Computed values

According to HISS, the (100) surface of tetragonal Zr$_2$PtGa$_2$ (P4/mbm, No. 127) (6.5 Å thick film) has a vacuum work function of 3.55 eV.

According to TASK, Sn3PtS8 (P-3m1) has a calculated E$_{gap}$ of 1.84 eV.

According to MACE-MPA-0+D3(BJ) (machine-learned potential), Cs2KMoBrCl5 (I4mm) has a cell volume per atom of 32.6 Å3/atom.

At the GGA-PBEsol level, the (001) surface of monoclinic Pd$_2$Au$_3$Sn$_2$ (C2/m, No. 12) (7.7 Å thick film) shows an average nearest-neighbor distance of 2.691 Å, a slab thickness between the outermost nuclei of 5.899 Å and a shortest interatomic contact of 2.626 Å.

According to OFR2, hexagonal Sc$_3$NiPtCu$_3$ (P$\bar{6}$2c, No. 190) (remark: doubtful: it includes the strain energy of another functional's geometry) has an E$_{mix}$ (ref. Sc$_3$Ni$_2$Cu$_3$ and Sc$_3$Pt$_2$Cu$_3$, both P$\bar{6}$2m) of 11.07 meV/atom.

According to HSE, the (10-10) surface of MgY3N (R-3c) (5.9 Å film) has a density of states within about 0.2 eV of the Fermi energy of 0.667 states/eV per atom.

According to sX-LDA, a 2D slab of monoclinic WSTe (Pm, No. 6) (2 monolayers) (remark: doubtful) has a direction-averaged hole mass m$_h$ (harmonic mean) of 1.260 m₀.

At the DFT-LDA level, a (100) film of Ta4N5 (about 14 Å thick, with O for the outermost N) shows a density of states within about 0.2 eV of the Fermi energy of 0.324 states/eV per atom.

According to GGA-PBEsol, orthorhombic ZrAuAl$_2$ (Cmcm, No. 63) has a wavenumber of the lowest-lying optical phonon at the Brillouin zone centre (negative if imaginary) of 70.82 cm⁻¹.

According to HSE06+D3(BJ), a sheet of HfSnSSe3 (Pm) (3 layers) has a valence band maximum below the vacuum level of 6.49 eV.

At the r²SCAN level, CaHfO3 (Cmcm) shows a lattice parameter a of 7.967 Å, a b lattice parameter of 8.032 Å and a unit-cell edge length c of 8.041 Å.

At the MACE-MPA-0 (machine-learned potential) level, orthorhombic HfTi$_3$Pt$_6$Ni$_6$ (Fmm2, No. 42) shows a bulk modulus of 223 GPa.

According to HSEsol, AuCuSn3 (P-1) has a density of states within about 0.2 eV of the Fermi energy of 0.361 states/eV per atom.

According to PET-MAD-S 1.6 (machine-learned potential), rhombohedral Ti$_3$AgS$_6$ (R$\bar{3}$, No. 148) has a formation energy from the elements of -1.40 eV atom⁻¹.

At the HSE level, a neutral Te vacancy (site 5 of 8) in MgCd5Hg2Te8 (Pm) (32-atom cell, from the pure elements) (remark: doubtful: it includes the strain energy of another functional's geometry) shows an E$_f$ of -0.08 eV.

At the HSE level, the (010) surface of monoclinic In$_3$Ga$_2$P$_4$Sb (Cm, No. 8) (8.2 Å thick film) shows a calculated E$_{gap}$ of 1.84 eV.

According to r²SCAN, a Zn-on-Pt substitution (4-fold site) in monoclinic Pd$_3$Pt$_2$NiGe$_3$ (Pm, No. 6) (substituted fraction x = 1/8) has a density of states within about 0.4 eV of the Fermi energy of 0.203 states/eV per atom.

According to GGA-PBEsol, the (100) surface of tetragonal AgSbS$_2$ (P4mm, No. 99) (11.0 Å thick film) has a valence band maximum below the vacuum level of 4.84 eV.

According to HISS, the (001) surface of orthorhombic Nb$_2$Sn$_3$ (Cmce, No. 64) (14.2 Å thick film) has a density of states within about 0.2 eV of the Fermi energy of 0.419 states/eV per atom.

According to DFT-LDA, the (110) surface of tetragonal CoPt$_3$ (P4/mmm, No. 123) (7.7 Å thick film) has a spin polarization near the Fermi level of -29.71 % and a largest on-site spin moment of 1.992 Bohr magnetons.

According to HSE, the (100) surface of tetragonal HfCuSi$_2$ (P4/nmm, No. 129) (5.5 Å thick film) has a density of states within about 0.2 eV of the Fermi energy of 0.381 states/eV per atom.

At the MS0 level, monoclinic Si$_{15}$Cl (Cm, No. 8) (middle one of the dopant pairs) (remark: doubtful: it includes the strain energy of another functional's geometry) shows a pair interaction energy (negative = attractive) of -2.929 eV.

At the vdW-DF level, a neutral K vacancy defect (VK) (site 3 of 3) in RbK3Ag2Sb2 (Pm) (32-atom cell, chemical potentials of the pure elements) (remark: doubtful: it includes the strain energy of another functional's geometry) shows an E$_f$ of 1.81 eV.

According to N12, a Ni-on-Zn substitution in monoclinic La$_3$Pt$_4$Zn$_4$ (C2/m, No. 12) (substituted fraction x = 1/12) (remark: doubtful: it includes the strain energy of another functional's geometry) has an energy of substitution of 0.50 eV.